crystal & system & functional & outward dipole change Δμ per cell (TS − initial surface) [e Å] & change in the cell's outward dipole (with the products adsorbed, from the surface before the step) [e Å] \\
\hline
Cl-terminated Si(001)-2×1 (except at the reaction site) & reaction Si(SiH3)4(g) → Si(SiH3)3* + SiH3* (dissociative adsorption) at the two atoms of one dimer (bare Si and bare Si), 2.36 nm² surface cell & r2SCAN+rVV10 & 0.22 & 0.19 \\